Crystal & System & Method & Remark & Isotropic ²⁰⁷Pb hyperfine coupling a [MHz] & Axial ²⁰⁷Pb hyperfine coupling b (A∥ = a + 2b) [MHz] \\
\hline
monoclinic ZrO₂ & point defect Pb_Zr, charge +1, spin 1/2, about C1 symmetry, nucleus: Pb with 7 O at 2.09 to 2.49 Å, part of the defect, 2.49 Å from the atom with the most spin & r²SCAN on HSE06 geometries & the isotropic part lacks core polarization & -388 & 1.13 \\